Calculated properties

r2SCAN meta-GGA gives the (101) surface plane of TiNiSi4 (P4/mmm, no. 123) (12.6 Å thick film) an E_vac − E_F of 5.05 eV. DFT (PBEsol) gives the (100) surface of CrTaO4 (Cmmm) (12.9 Å film) an E_vac − E_F of 4.90 eV. DFT (PBE) predicts that the (010) surface plane of HfSnO4 (Cmmm, no. 65) (3.4 Å thick film) has an E_vac − E_F of 5.87 eV. DFT (PBE) gives the (010) surface plane of Fe3Co (Cmmm, no. 65) (7.9 Å thick film) an E_vac − E_F of 4.11 eV. DFT (PBE) predicts that the (11-20) surface plane of lithium osmate (LiOsO3) (R-3c, no. 167) (5.1 Å thick film) has an E_vac − E_F of 5.14 eV. r2SCAN meta-GGA gives the (001) surface plane of C54 titanium disilicide (8.5 Å thick film) an E_vac − E_F of 3.70 eV. In the lab, TiSi2 (Fddd) shows a work function of 3.95 eV. PBE+D3(BJ) predicts that the (001) surface plane of AgAl5 (P2/m, no. 10) (6.9 Å thick film) has an E_vac − E_F of 4.33 eV. r2SCAN meta-GGA gives the (100) surface plane of PtNiGe2 (Pmn21, no. 31) (5.4 Å thick film) an E_vac − E_F of 4.65 eV. DFT (PBE) predicts that the (10-10) surface plane of WTiN2 (P-3m1, no. 164) (4.9 Å thick film) has an E_vac − E_F of 4.21 eV. DFT (PBEsol) predicts that the (10-10) surface of NbMo2 (P-3m1) (15.5 Å film) has an E_vac − E_F of 4.07 eV. DFT (PBEsol) gives the (11-20) surface plane of Au3AgIn (P3m1, no. 156) (6.9 Å thick film) an E_vac − E_F of 4.70 eV. DFT (PBEsol) predicts that the (100) surface plane of HfVO4 (P21, no. 4) (9.6 Å thick film) has an E_vac − E_F of 5.04 eV. DFT (PBEsol) predicts that the (001) surface plane of Ti3CN2 (I4/mmm, no. 139) (19.1 Å thick film) has an E_vac − E_F of 3.05 eV. DFT (PBE) predicts that the (010) surface plane of TaTiSi2 (Cmmm, no. 65) (11.4 Å thick film) has an E_vac − E_F of 3.87 eV. DFT (PBE) gives the (110) surface plane of nickel (Ni) (6.1 Å thick film) an E_vac − E_F of 4.24 eV. Measurements on it find a work function of 5.04 eV (fcc, single crystal, (110) face, photoemission). rev-vdW-DF2 predicts that the (100) surface plane of Hf3Ge2 (P4/mbm, no. 127) (14.2 Å thick film) has an E_vac − E_F of 4.09 eV. WC predicts that the (001) surface plane of MnP-type nickel monosilicide (Pnma, no. 62) (5.6 Å thick film) has an E_vac − E_F of 4.19 eV. In the lab, NiSi (Pnma) shows a work function of 4.84 eV (approximate value). DFT (PBEsol) predicts that the (11-20) surface plane of HfNbCN (R3m, no. 160) (8.0 Å thick film) has an E_vac − E_F of 3.23 eV. DFT (PBEsol) gives the (11-20) surface plane of layered LiTiO2 (R-3m, no. 166) (4.3 Å thick film) an E_vac − E_F of 2.93 eV. PBE+D3(BJ) predicts that the (100) surface plane of copper diselenide (CuSe2) (Pnnm, no. 58) (12.7 Å thick film) has an E_vac − E_F of 5.02 eV. DFT (PBE) predicts that a neutral V vacancy in a sheet of VS2 (36-atom cell) has an E_vac − E_F of 5.56 eV. DFT (PBE) predicts that the (111) surface plane of fluorite-type platinum dialuminide (Fm-3m, no. 225) (13.6 Å thick film) has an E_vac − E_F of 4.20 eV. r2SCAN meta-GGA predicts that the (001) surface plane of TaMoO4 (P21/c, no. 14) (5.0 Å thick film) has an E_vac − E_F of 5.23 eV. DFT (PBEsol) gives the (100) surface plane of RhCuAl4 (I422, no. 97) (9.0 Å thick film) an E_vac − E_F of 4.40 eV.